Computed values

Compound & Space group & Functional & Calculated onset above band gap [eV] & Onset of direct absorption at 10 per μm [eV] \\
\hline
potassium indium vanadium chloride K2InVCl6 & P-1 & r2SCAN+U+rVV10 shifted to the HSE06 gap & 0.02 & 1.88 \\